Calculated properties

formula & system & method & remark & ¹⁷O QCC (C_Q) [MHz] & electric-field-gradient (EFG) asymmetry η \\
\hline
InGaZnO4 (amorphous, low density, 5.24 g/cm³) & O atom (bonded to 1 Ga and 2 Zn; 3.83 Å from the defect) at interstitial H (charge -1; as a hydroxyl; nearest metals Zn at 2.4 Å, Zn at 2.4 Å, Ga at 2.7 Å, In at 3.0 Å and Zn at 3.4 Å) & r2SCAN & such values missed their lab check; a learned potential made the glass; metals trap two of the electrons, and in HSE06 such forms are almost never as stable as charge +1; includes a lasting rearrangement of the glass & 4.87 & 0.72 \\